First-principles data

Within r2SCAN+rVV10, a neutral Ga-on-Pd antisite (site 1 of 3) in La2Pd3NiGa2 (space group P3m1) (32-atom cell, from the pure elements) is found to have a defect formation energy of 0.7 eV.

Within hybrid DFT (HSE06), neutral Sn_{i} in Sn4Cu3Au4Ni (space group No. 47) (24 atoms per supercell, pure elements as reference) (remark: doubtful: it includes the strain energy of another functional's geometry) is found to have a defect formation energy of 2.4 eV.